Simulation summary

r²SCAN gives Sc5ZnGa3 (space group P63/mcm) a formation energy of -0.57 eV per atom.